At the PBEsol level, neutral yttrium on the thallium site (Y_Tl) in AuCu3-type YTl₃ (in the thallium-rich limit, using a cell of 32 atoms) shows an E_f of 1.0 eV. At the HISS level, Mg2RhAl3 [R-3m] shows an electronic density of states near the Fermi level (within about 0.4 eV) of 0.259 states/eV per atom, an arithmetic mean of the Voigt and Reuss shear moduli of 66.88 GPa, an E_VRH of 164.4 GPa, a single-crystal elastic constant C11 of 173.5 GPa, a single-crystal elastic constant C12 of 54.77 GPa and a single-crystal elastic constant C13 of 55.97 GPa. According to r2SCAN, AgAlSiSe₄ [I4̄] has a single-crystal elastic constant C33 of 54.56 GPa, a single-crystal elastic constant C44 of 29.19 GPa, a Poisson's ratio from the Hill-averaged bulk and shear moduli of 0.277, a longitudinal acoustic velocity (polycrystalline average) of 3.763 km s⁻¹, a S-wave velocity of the polycrystalline material of 2.088 km s⁻¹ and a Debye characteristic temperature from elastic data of 237.7 K. At the EAM (force field) level, a (001)-oriented Cu₂Al surface [I4₁/amd] (22.2 Å thick film) shows a surface energy of 1.4 J m⁻². At the r2SCAN level, a (100)-oriented HfPd₂Si₂ surface [I4/mmm] (3.9 Å thick film) shows a mean nearest-neighbor separation of 2.442 Å, an extent of the slab's atomic coordinates along the surface normal of 2.195 Å and a shortest nearest-neighbor distance of 2.384 Å. At the r2SCAN level, the (001) surface of K2NiF4 [I4/mmm] (13.0 Å film) (remark: not the ground state) shows a surface energy of 0.2 J m⁻². At the PBEsol level, Y₃Pt₂Si₃ [Cmcm] shows an electronic density of states near the Fermi level (within about 0.4 eV) of 0.432 states/eV per atom. According to N12, a (101̄0)-oriented YAu₄Zn₃ surface [R3̄m] (5.1 Å thick film) has an electron work function of 3.8 eV. At the HSE06 level, a nanosheet of VMn₃Te₈ [R3̄m] (thickness 1 layer) shows a calculated band gap of 0.0 eV. At the OFR2 level, germanium on the tungsten site (Ge_W) in scheelite-type BaWO₄ [I4₁/a] (with 25% germanium) shows a calculated largest Eg near the Fermi energy of 3.976 eV and a calculated energy gap between occupied and unoccupied states of 0.443 eV. At the HSE12 level, nickel on the zinc site (Ni_Zn) in YSc₂Zn [P4/mmm] (site fraction 1/8) shows an electronic density of states near the Fermi level (within about 0.4 eV) of 0.703 states/eV per atom. According to r2SCAN+D3(BJ), a (100)-oriented Cs₂MoOCl₅ surface [I4mm] (10.7 Å thick film) has a CBM depth below vacuum of 4.5 eV. According to PBEsol, a (010)-oriented NbPtSi surface [Pnma] (5.7 Å thick film) has an electron work function of 4.7 eV. At the vdW-DF3-opt2 level, Nb6TeS [Pm-3] shows an electronic density of states near the Fermi level (within about 0.4 eV) of 0.575 states/eV per atom and a largest normal-mode wavenumber at the simulation cell's Brillouin-zone center of 276.7 cm^-1. At the PET-OMat-S (machine-learned potential) level, tin on the antimony site (Sn_Sb) (site 2 of 4) in CdGa₄Sb₄Se [Cm] (site fraction 1/12) shows a substitutional energy of 0.5 eV. According to HSE06+D3, Bi₂TeSe₃Cl₈ [P1] has a mean separation ⟨d⟩ between selenium and its 2 closest neighbors of 2.354 Å.